Computed values

- La2Rh2In3 [C2/m], (100) surface, 9.4 Å film: r²SCAN electronic density of states near the Fermi level (within about 0.2 eV) 0.720 states/eV per atom
- VWTaC3(11-20) surface [P3m1, #156], t_film = 9.2 Å: HSE electronic density of states near the Fermi level (within about 0.2 eV) 0.231 states/eV per atom
- HfNb2Si2 [P4/mbm]: WC electronic density of states near the Fermi level (within about 0.2 eV) 0.226 states/eV per atom
- Rh5Ge2Si [Pbam], (100) surface, 10.7 Å film: rev-vdW-DF2 electronic density of states near the Fermi level (within about 0.2 eV) 0.697 states/eV per atom